{"compound": "clean β-Si₃N₄(0001) slab", "system": "C atom (in CO; bonded to O, and to N and Si of the surface) of reacted Mo(CO)6 (split into C5MoO5 (on N and Si) and CO (on N and Si)), 0.67 nm⁻² coverage", "method": "r2SCAN on r2SCAN+rVV10 geometries", "remark": "the surface is metastable, as it has a lower form; other products may be lower", "Bader effective charge of carbon in the ground state [e]": 0.85}
{"compound": "antiparallel bilayer of CdI2-type ZnBr2 on ZrSe2 sliding from AbC AcB to AbC BaC stacking", "system": "registry given bottom first, anions in caps, strained to a shared lattice constant a", "method": "HSE06-D3(BJ) on r2SCAN+rVV10 geometries", "remark": "not checked against measurements", "change in electrostatic potential difference across the slab (vacuum above minus vacuum below) [mV]": -50.4, "magnitude of ΔP_2D/2 on switching (out-of-plane dipole per unit area) [pC/m]": 0.223}
{"compound": "biaxially strained GaAs(110) (+1.5% in plane, otherwise clean)", "system": "reaction H* + H* → H2(g) (recombinative desorption) at two bonded surface atoms (Ga-H and As-H), surface supercell of 1.39 nm²", "method": "r2SCAN+rVV10", "remark": "not checked against measurements", "energy change of reaction, final state = separated products [eV]": 0.19, "pre-desorption reaction energy (to adsorbed products) [eV]": 0.11, "desorption energy of the volatile product [eV]": 0.08}
{"compound": "gaseous SiF4(NHMe2)", "system": "name: (dimethylamine)tetrafluorosilicon", "method": "CCSD(T)//ωB97X-D3(BJ)", "remark": "not checked against measurements; the ion is at best metastable; a dipole-bound anion wouldn't show in this basis", "EA_ad (anion is a loosely bound fragment complex) [eV]": -0.71}
{"compound": "α-quartz germanium dioxide", "space_group": "P3₁21, trigonal", "system": "V_O-Al_Ge associate, charge 0, spin 1/2, about C1 symmetry, nucleus: Ge with 3 O at 1.76 to 1.78 Å, with the most spin", "method": "r2SCAN on HSE06 geometries", "remark": "the isotropic part lacks core polarization", "isotropic ⁷³Ge hyperfine constant [MHz]": -628, "anisotropic ⁷³Ge hyperfine coupling constant b (A∥ = a + 2b) [MHz]": -21.5}
{"compound": "3R-molybdenum disulfide", "system": "Mnᵢ, Δμ_i = 0 for all elements, relative to the elemental phases", "method": "rev-vdW-DF2 with HSE06 band edges", "remark": "a lower state may be missing; not checked against measurements", "defect formation energy E^f for a mid-gap Fermi level [eV]": 1.38, "q minimizing the formation energy E_f(q) at E_F = E_g/2 above the VBM [e]": 1}
{"compound": "adsorbed CH₃CHOH on Ru(0001) bearing 1.3 preadsorbed 1,5-cyclooctadiene (cod) molecules per nm²", "system": "1.59 nm² cell, cod: 1,5-cyclooctadiene", "method": "optB88-vdW//rev-vdW-DF2", "remark": "the same calculation in rev-vdW-DF2 missed its lab check on clean surfaces", "formation energy referenced to gas-phase CH₄, H₂O and H₂ [eV]": 1.37}
{"compound": "pristine monoclinic ZrO₂(-111)", "system": "Cl atom (in Cl5W; bonded to W, and to Zr of the surface; one of 2 alike) of reacted WCl6 (split into Cl5W (on O and Zr) and Cl (on Zr)), 0.75 nm⁻² coverage", "method": "HSE06 ΔSCF on r2SCAN+rVV10 geometries", "remark": "not checked against measurements; other products may be lower; less sure, as electrons probably drifted into a level that the hole pulls down", "Cl 2p3/2 binding energy shift relative to Cl bonded to W in gas-phase WCl₆ [eV]": -1.21}
{"compound": "(001)-oriented polar orthorhombic ZrO₂ (space group Pca2_1) between short-circuited titanium-terminated TiN(111) electrodes", "system": "8 cation planes thick, rock-salt TiN strained to fit the film, abrupt single-domain model, polarization counted from cubic fluorite, with 1 O removed for each outermost cation at its top interface, at the top electrode", "method": "RPBE on r2SCAN+rVV10 geometries", "remark": "the same calculation in r2SCAN+rVV10 missed its lab check; a band edge is near the Fermi level in r2SCAN+rVV10, so carriers may spill into the film; electrons in the film probably pin an interface's barrier; includes any change in the interface's bonding", "n-type SBH difference between polarization states (away from minus toward the electrode) [eV]": 0.85}
{"compound": "bare Al(111)", "system": "band of the antisymmetric C-H stretch of CH3 bonded to N (4 modes per cell) at the reacting site before the step SiMe3* → SiMe2* + Me* (earlier: SiMe3(NMe2) dissociates at its bond to NMe2), 1.1 nm² cell", "method": "r2SCAN+rVV10", "mean internuclear distance r of the bonds taking part in the stretch [angstrom]": 1.096, "axial component of the bond's Cartesian interatomic force constant [eV/Å²]": 28.8}
{"compound": "antipolar orthorhombic (Pbca) HfO2 with Lu on 6.25% of the cation sites and compensating vacancies on 1.56% of the O sites", "system": "clamped to the polar phase's (111) plane at -2% biaxial strain, in its own lowest orientation, one quasi-random Hf30Lu2O63 cell", "method": "PBEsol", "remark": "not checked against measurements", "minimum pseudocubic lattice parameter [angstrom]": 4.966, "middle pseudocubic lattice parameter [angstrom]": 5.038, "longest pseudocubic lattice parameter [angstrom]": 5.188}
{"compound": "CH3 adsorbed on Al-terminated Al3Ti(110) precovered with 15.0 F per nm²", "system": "1.4 nm² cell", "method": "rev-vdW-DF2", "remark": "this method missed its lab check on clean surfaces; the surface itself rearranges; the layer rearranges into a lower form than its reference; may include a further rebuilding of the surface", "chemisorption or physisorption energy (negative if bound) [eV]": -2.70, "adsorption energy difference from the bare surface (positive if weaker) [eV]": -0.76}
{"compound": "monoclinic hafnium oxide", "system": "Sn_Hf-C_O associate, charge -1, spin 1/2, on the O site with 4 Hf at a mean 2.20 Å, about C1 symmetry, nucleus: Hf with 6 O at 2.06 to 2.27 Å and 1 C at 2.28 Å, 2.28 Å from the atom with the most spin", "method": "HSE06", "remark": "this charge is never the stable one; the isotropic part lacks core polarization", "¹⁷⁷Hf Fermi contact hyperfine interaction [MHz]": -13.2, "¹⁷⁷Hf anisotropic hyperfine parameter b (A∥ = a + 2b) [MHz]": -0.61}
{"compound": "reaction intermediate of Rh(C₂H₅)₂Cl + Zn(C₂H₅)₂ → Rh(C₂H₅)₃ + Zn(C₂H₅)Cl (ligand exchange, gas phase)", "system": "S = 0, old bonds retained and new bonds formed, not on the reaction path", "method": "ωB97X-D3(BJ)", "molar entropy at 298 K and 1 bar referenced to the isolated reactants [J/(mol K)]": -211.7, "Rh···Zn separation in the additional bonding contact between the reactants [angstrom]": 2.55, "bond order (Mayer) of the additional Rh···Zn bonding interaction between the reactants": 0.15, "Rh···C separation in the additional bonding contact between the reactants [angstrom]": 2.51, "bond order (Mayer) of the additional Rh···C bonding interaction between the reactants": 0.17, "Rh···H separation in the additional bonding contact between the reactants [angstrom]": 2.03}
{"compound": "a regular O atom near the interface of SiO2 on Si(110)", "system": "1.0 Å into the amorphous SiO2 from interface 2, total charge +1, reaction: H in a bond of the channel → H on the interface's O", "method": "r2SCAN + transition-state theory with a kT/h prefactor", "remark": "one path at one site in one model; not checked against measurements", "log10(k_f/s⁻¹) with zero-point energy correction at 125 °C": -5.8, "log10(k_f/s⁻¹) with zero-point energy correction at 400 °C": 2.1, "common logarithm of the zero-point-corrected back-reaction rate in s⁻¹ at 125 °C": -4.7, "common logarithm of the zero-point-corrected back-reaction rate in s⁻¹ at 400 °C": 2.7}
{"compound": "α-cristobalite SiO₂(101) surface with a single-silanol density of 4.9 nm⁻²", "system": "reaction O-Fe(acac)2* + H2O → O-Fe(OH)(acac)* + Hacac (co-reactant's ligand exchange; following O-H* + Fe(acac)3 → O-Fe(acac)2* + Hacac; the grafted Fe is bonded to one O of the surface), surface supercell of 1.63 nm²", "method": "ωB97M-V//r2SCAN+rVV10", "remark": "r2SCAN+rVV10 missed its lab check on barriers; a higher saddle may lie on the way; a lower path may exist", "ΔE‡ (from the adsorbed state) [eV]": 1.07, "energy of the transition state above the separated reactants [eV]": 0.30, "reverse barrier height with respect to the products in their adsorbed state [eV]": 0.16, "overall kinetic barrier for reaction and desorption (largest cumulative climb between any state and a later one) [eV]": 1.65}
{"compound": "bare β-Ga2O3(010)", "system": "band of the antisymmetric N-C stretch of CH3 bonded to N (mixed with the skeletal bend at Ga bonded to N and three O; one mode per cell) at the reacting site after the step SiMe3(NMe2) → SiMe3* + NMe2*, 1.4 nm² cell", "method": "PBEsol", "remark": "not checked against measurements; the product may have lower forms; rough, from few k-points", "sum of the two in-plane components of the infrared intensity per cell [km/mol]": 25}
{"compound": "Si₃N₄-covered Si(001)", "system": "added F atom (bonded to 1 Si at 1.62 Å; 0.2 Å into the Si from the interface) at an N vacancy with added 2 F (charge 0; spin moment 1 μB; at the interface) in a stack", "method": "HSE06 ΔSCF", "remark": "atoms' shifts narrowly missed their lab check; one small model of the interface; the mean of any spin-split line", "F 1s peak position in binding energy (zero at the Si VBM, one-point experimental calibration) [eV]": 684.85}
{"compound": "Ge(100)-(2×1), with one H on each dimer atom", "system": "reaction Ge-H* + Zr(NMe2)4 → Ge-NMe2* + ZrH(NMe2)3 (ligand's swap with surface hydrogen), 1.28 nm² cell", "method": "r2SCAN+rVV10", "remark": "not checked against measurements", "precursor-state adsorption energy before reaction (negative = bound) [eV]": -0.70, "overall reaction energy, from separated reactants to separated products [eV]": 0.80, "energy of reaction from isolated reactants to adsorbed products, before any product desorbs [eV]": -0.36, "desorption energy of the volatile product [eV]": 1.15}
{"compound": "S migration in bulk fcc Ir", "method": "RPBE", "remark": "the same calculation in r2SCAN missed its lab check", "S–V pair migration energy (Ir sites) [eV]": 1.83}
{"compound": "amorphous Ga-Zn mixed oxide with a molar Ga-to-Zn ratio of 1:1", "system": "O atom (of a hydroxyl; neighbours Ga at 1.88 Å (which has 5 O), Zn at 2.02 Å (4 O); H at 0.994 Å; 0.99 Å from the defect) at interstitial H (charge +1; as a hydroxyl; nearest metals Zn at 2.2 Å, Ga at 2.3 Å, Zn at 2.4 Å, Zn at 2.6 Å and Ga at 2.6 Å)", "method": "HSE06 on r2SCAN geometries", "remark": "such values missed their lab check; a learned potential made the glass; the sign means little, as η is near 1", "¹⁷O quadrupole coupling C_Q (eQV_zz/h) [MHz]": -5.01, "electric field gradient asymmetry parameter": 0.99}
{"compound": "reaction Si2Cl6* → 2 SiCl3* on Si-terminated C54-TiSi2(111) precovered with 5.1 I per nm²", "system": "A = 1.36 nm²", "method": "r2SCAN+rVV10//rev-vdW-DF2", "remark": "the same calculation in rev-vdW-DF2 missed its lab check on clean surfaces' barriers; the surface itself rearranges; the barrier may be too low, as DFT didn't follow the whole path", "activation energy from the adsorbed reactant [eV]": 2.58, "saddle-point energy with respect to the gaseous reactant [eV]": 2.06}
{"compound": "zircon (ZrSiO₄)", "system": "V_Si, total magnetic moment 1 μB for q = -1 and 0 μB for q = -2, metastable configuration at q = -2", "method": "DD-r2SCAN + one-dimensional multiphonon theory with HSE06 coupling", "remark": "one charge is never the lowest (negative U); one vibration describes it poorly; the repulsion is overstated; depends on where the coupling is taken; such values missed their lab check badly, and real capture can be far faster", "electron capture cross section by direct multiphonon emission at 300 K for the defect in charge state -1 [cm²]": 2e-22}
{"compound": "hafnium diboride", "space_group": "P6/mmm, hexagonal", "system": "diffusion of interstitial chlorine, parallel to [001], where diffusion is fastest", "method": "RPBE + harmonic transition-state theory on rescaled r2SCAN geometries and vibrations", "remark": "not checked against measurements; most of the impurity would be trapped at vacancies, so a measured diffusivity would be lower", "log₁₀[D(100 °C)/(m² s⁻¹)]": -20.2, "log₁₀[D(400 °C)/(m² s⁻¹)]": -13.9, "log₁₀[D(800 °C)/(m² s⁻¹)]": -11.0, "activation energy for diffusion from the Arrhenius slope at 400 °C [eV]": 1.04, "log₁₀[D₀/(m² s⁻¹)] at 400 °C": -6.1}
{"compound": "amorphous Ga-Zn oxide (Ga:Zn = 5:1)", "system": "O atom (bonded to 2 Ga and 1 Zn; to 3 Ga and 1 Zn without the defect; 3.80 Å from the defect) at an O vacancy holding two H (charge 0; as two H on metals; the missing O was bonded to 3 Ga; nearest metals Ga at 1.9 Å, Ga at 2.1 Å, Ga at 2.6 Å, Ga at 3.0 Å and Ga at 3.4 Å)", "method": "HSE06 on r2SCAN geometries", "remark": "such values missed their lab check; a learned potential made the glass", "¹⁷O quadrupole coupling C_Q (eQV_zz/h) [MHz]": -2.89}
{"compound": "tungstenite (tungsten disulfide)", "space_group": "P6₃/mmc, hexagonal", "system": "Hᵢ-V_W associate, 2H polytype, at the measured lattice, charge -1, Cs symmetry, local vibrational mode: the 3rd highest of 3, a bend or wag of H across its bond to S", "method": "r2SCAN", "remark": "the ground state's spin is unsure", "wave number within the harmonic approximation [cm-1]": 686, "harmonic wavenumber with deuterium substituted for the hydrogen atom of the defect [cm-1]": 500, "harmonic wavenumber ω for ³⁴S labelling of a single ³²S site at a distance of 1.35 Å from the defect H atom [cm-1]": 685}
{"compound": "CoSi₂(111) (bare, Si-Co-Si termination)", "system": "surface Si atom (bonded to 4 Co and 2 Si, and to P of the adsorbate; 1.5 Å below the adsorbate-free surface's top heavy atom) beside reacted PCl3 (split into P (on Co and Si), 2 × Cl (on Si) and Cl (on Co and Si)), 0.91 nm⁻² coverage", "method": "r2SCAN on r2SCAN+rVV10 geometries", "remark": "other products may be lower", "Bader effective charge of silicon in the ground state [e]": 0.71, "Bader charge of Si with the core hole (hole charge included) [e]": -0.39}
{"compound": "4H-silicon carbide", "system": "Moᵢ, 4H polytype, charge +1, spin 1/2, about C3v symmetry, nucleus: Si with 4 C at 1.78 to 2.06 Å and 1 Mo at 2.19 Å, 2.19 Å from the atom with the most spin, mean of 3 alike", "method": "PBEsol on HSE06 geometries", "Voronoi spin population of the atom [electrons]": 0.020}
{"compound": "amorphous In-Zn mixed oxide with a molar In-to-Zn ratio of 1:1", "system": "In atom (bonded to 5 O; 3.68 Å from the defect) at interstitial H (charge +1; as a hydroxyl; nearest metals In at 2.6 Å, Zn at 2.6 Å, In at 2.6 Å, In at 2.7 Å and In at 3.2 Å)", "method": "LAK on r2SCAN geometries", "remark": "such values missed their lab check, which had only other elements; a learned potential made the glass", "C_Q(¹¹⁵In) [MHz]": 281}
{"compound": "zinc-blende ZnS", "space_group": "F-43m, cubic", "system": "V_S-Cl_S associate, charge +1, atom: Cl with 4 Zn at 2.50 to 2.85 Å, part of the defect", "method": "HSE06 ΔSCF on r2SCAN geometries", "remark": "such values missed their lab check, which had only other elements", "ΔE_B(Cl 2p) relative to Cl_S (q = +1) [eV]": -0.27}
{"compound": "disilicon dinitride oxide", "space_group": "Cmc2₁, orthorhombic", "system": "B_Si, spin-polarized, total moment 1 μB at charge state 0 and 0 μB at charge state -1", "method": "DD-r2SCAN", "E(0/-) - E_VBM [eV]": 1.99, "E_CBM - E(0/-) [eV]": 6.06}
{"compound": "uncharged 180° domain wall in an SnS-type monolayer of Pb2SSe (Pb and S above, Pb and Se below)", "system": "initial wall position between rows, 10-cell supercell containing two walls", "method": "r2SCAN+rVV10", "remark": "not checked against measurements; the walls overlap; the wall may be at a saddle, and functionals differ widely", "domain wall energy (negative if stripe domains are favored) [meV/Å]": 2.89, "max. polar off-centering between DWs divided by the monodomain value": 0.87}